Ag4Zn2Ga5 in C2/m by r2SCAN -> product of resistivity and electron mean free path along the least favourable axis 13.5 ×10⁻¹⁶ Ω m²
AgNO2 in Imm2, orthorhombic by r²SCAN with spin–orbit coupling -> valence-band spin-splitting energy 4 meV, linear-in-k valence-band spin-splitting parameter 0.14 eV Å, spin splitting ΔCB 4 meV, conduction-band spin-splitting coefficient α 0.06 eV Å
MgPt3Cu2 in Cmmm by r2SCAN -> real part ε1 of the complex permittivity for 633 nm light -7.6, dielectric loss factor ε″ at 633 nm wavelength 17
sodium rhenium nitride (Na2ReN3) in Cmc21, orthorhombic by r²SCAN with spin–orbit coupling -> r²SCAN energy gap with spin-orbit interaction 1.80 eV
Zr3NiRh2Al3 intermetallic in P-62m, hexagonal by r2SCAN -> formation energy per atom -0.84 eV/atom
Y4ON3 in Pm-3m, cubic by r2SCAN -> shortest Y–N distance 2.43 angstrom, shortest Y–O distance 2.43 angstrom
strontium palladium silicide (SrPd2Si2) in P4/nmm, tetragonal by r2SCAN -> average Bader charge of Sr 1.39 e, average Bader charge of Pd -0.94 e, average Bader charge of Si 0.24 e
yttrium indium silicide (Y5InSi2) in I4/mcm, tetragonal by r2SCAN -> Y 4d electron count per atom (filled states) 2.0, occupied Y 4d band centre relative to EF -1.87 eV, In 5s electron count per atom (filled states) 1.2, occupied In 5s band centre relative to EF -5.79 eV, In 5p electron count per atom (filled states) 2.8, occupied In 5p band centre relative to EF -1.51 eV
CmAuAl4Ge2 in R-3m by r2SCAN -> mean net atomic charge of curium from Bader analysis 1.41 e, average Bader charge of Au -4.10 e, average Bader charge of Al 1.83 e, average Bader charge of Ge -2.32 e
Zr4PdPt intermetallic in Cmmm, orthorhombic by r2SCAN -> ε2 at 3 eV excluding the intraband (Drude) term 14, ε2 at 5 eV excluding the intraband (Drude) term 13
rubidium potassium neptunium oxide (RbK4Np3O12) in I4/mmm, tetragonal by r²SCAN+U -> formation energy per atom -2.60 eV/atom
Ti4RhIr intermetallic in C2/m, monoclinic by r2SCAN -> Ti 3d electron count per atom (filled states) 2.9, occupied Ti 3d band centre relative to EF -1.72 eV, Rh 4d electron count per atom (filled states) 8.3, occupied Rh 4d band centre relative to EF -3.40 eV, Ir 5d electron count per atom (filled states) 8.0, occupied Ir 5d band centre relative to EF -3.70 eV